DFT results

formula; case; theory; remark; decadic logarithm of the rate coefficient in s⁻¹ for reaction out of the adsorbed state at 250 °C
amorphous SiO2 with 4.1 OH/nm²; "reaction O-[C3H9Si]* + AlMe3 → O-AlMe2* + [C3H9Si]Me (AlMe3 = trimethylaluminium) at a full inhibitor layer of (dimethylamino)trimethylsilane (bound by SiMe3(NMe2) + H* → SiC3H9* + C2H7N; 2.8 per nm²), less one molecule per cell,, 1.45 nm² cell, gas at 10 Pa"; transition-state theory on rev-vdW-DF2//r2SCAN+rVV10; "not checked against measurements; one patch of a glass that a learned potential made; the slab has a lower form; with estimated vibrations"; -7.7
amorphous Al2O3 with 7.2 OH/nm²; reaction SiH3Me → SiH2Me* + H* (SiH3Me = methylsilane), 1.11 nm² cell, gas at 10 Pa; transition-state theory on HSE06-D3(BJ)//r2SCAN+rVV10; "r2SCAN+rVV10 missed its lab check on sticking probabilities; includes a surface proton's move; one patch of a glass that a learned potential made; the slab has a lower form; with estimated vibrations"; 0.6
amorphous Si3N4 with 4.3 × 10¹⁴ F/cm² and 4.3 × 10¹⁴ NH/cm²; reaction N-H* + RuO4 → N-RuO3(OH)*, 1.16 nm² cell, gas at 10 Pa; transition-state theory on optB88-vdW//r2SCAN+rVV10; "r2SCAN+rVV10 missed its lab check on sticking probabilities; a lower path may exist; its edge-sharing tetrahedra may be unusually reactive; one patch of a glass that a learned potential made; the slab has a lower form; with estimated vibrations"; -6.7
H-passivated Si(100)-2×1 with each dimer atom bonded to one H; reaction Si-H* + AsH3 → Si-AsH2* + H2, 1.18 nm² cell, gas at 10 Pa; transition-state theory on optB88-vdW//r2SCAN+rVV10; "r2SCAN+rVV10 missed its lab check on sticking probabilities; with estimated vibrations"; -6.1
bare Ru(0001); "reaction Ru(tmm)(CO)3 → Ru(tmm)(CO)2* + CO* (Ru(tmm)(CO)3 = tricarbonyl(trimethylenemethane)ruthenium) at a full inhibitor layer of benzaldehyde (bound by benzaldehyde → C7H5O* + ½ H2; 2.5 per nm²), 1.57 nm² cell, gas at 10 Pa"; transition-state theory on optB88-vdW//r2SCAN+rVV10; "not checked against measurements; from a constrained structure, not a true saddle; other bonds change too; the inhibitors move aside, over an unknown barrier; the top may be a constrained point on the way into the layer; with estimated vibrations"; -13.0
clean tungsten (110) surface; "reaction [C2H5S]* + HfCl4 → Cl* + [C2H5S]HfCl3 at a full inhibitor layer of ethanethiol (bound by EtSH → C2H5S* + ½ H2; 6.1 per nm²), 1.48 nm² cell, gas at 10 Pa"; transition-state theory on optB88-vdW//r2SCAN+rVV10; "not checked against measurements; from a constrained structure, not a true saddle; the top may be a constrained point on the way into the layer; with estimated vibrations"; -9.3
clean copper (111) surface; reaction Hf(NEtMe)4 → Hf(NEtMe)3* + NEtMe* (Hf(NEtMe)4 = tetrakis(ethylmethylamido)hafnium), 1.48 nm² cell, gas at 10 Pa; transition-state theory on optB88-vdW//r2SCAN+rVV10; r2SCAN+rVV10 missed its lab check on sticking probabilities; 8.1
amorphous HfO2 with 6.7 OH/nm²; "reaction O-[C3H9Si]* + HfCp(NMe2)3 → O-Hf(C5H5)(NMe2)2* + [C3H9Si]NMe2 (HfCp(NMe2)3 = (cyclopentadienyl)tris(dimethylamido)hafnium) at a full inhibitor layer of (dimethylamino)trimethylsilane (bound by SiMe3(NMe2) + H* → SiC3H9* + C2H7N; 2.5 per nm²), less one molecule per cell,, 1.19 nm² cell, gas at 10 Pa"; transition-state theory on HSE06-D3(BJ)//r2SCAN+rVV10; "not checked against measurements; from a constrained structure, not a true saddle; one patch of a glass that a learned potential made; the true top may be higher; with estimated vibrations"; -9.3
clean TiN (100) facet; "reaction [C4H9S]* + Ru(chd)(CO)3 → [C4H9S]Ru(chd)(CO)2* + CO (Ru(chd)(CO)3 = tricarbonyl(1,3-cyclohexadiene)ruthenium) at a full inhibitor layer of butanethiol (bound by BuSH → C4H9S* + ½ H2; 5.6 per nm²), less one molecule per cell,, 1.78 nm² cell, gas at 10 Pa"; transition-state theory on rev-vdW-DF2//r2SCAN+rVV10; "not checked against measurements; a higher saddle may lie on the way; an unconfirmed saddle; the reference layer relaxed to a lower form; with estimated vibrations"; -16.0